First-principles data

t-phase HfO$_2$ (P42/nmc) with 6.25% Gd (cation-site basis) and 1.56% compensating O vacancies (O-site basis) (polar-phase (111) in-plane lattice, ε$_∥$ = -1%, this phase in its lowest-energy epitaxial orientation, single quasirandom Hf$_{30}$Gd$_2$O$_{63}$ supercell) was studied in r2SCAN+rVV10 (remark: not checked against measurements; the tetragonal cell is distorted, and is tetragonal only on average), where its average high-frequency dielectric constant ε$_∞$ equals 4.69.
a pair of neutral Kr and Te atoms in vacuum (lowest-energy electronic state found) was studied in scalar-relativistic r2SCAN, where its energy gap between the two lowest electronic configurations found at 2.6 Å equals 0.03 eV, its energy gap between the two lowest electronic configurations found at 2.8 Å equals 0.51 eV, its energy gap between the two lowest electronic configurations found at 3 Å equals 0.57 eV, its energy gap between the two lowest electronic configurations found at 3.25 Å equals 0.31 eV, its energy gap between the two lowest electronic configurations found at 3.5 Å equals 0.16 eV and its energy gap between the two lowest electronic configurations found at 3.75 Å equals 0.08 eV.